Simulation summary

compound, case, functional, remark, N(EF) in cation plane 13 [per eV per cation], N(EF) in cation plane 14 [per eV per cation], N(EF) in cation plane 15 [per eV per cation], N(EF) in cation plane 16 [per eV per cation]
Cr(001)/P4mm-PbTiO3(001)/Cr(001) junction in short circuit, "16 cation planes thick, ending in TiO2 below and PbO above, bcc Cr strained to fit the film, abrupt single-domain model, polarized toward the top interface, planes counted from the interface that the polarization points away from", r2SCAN+rVV10, not checked against measurements, 0.097, 0.013, 0.88, 0.13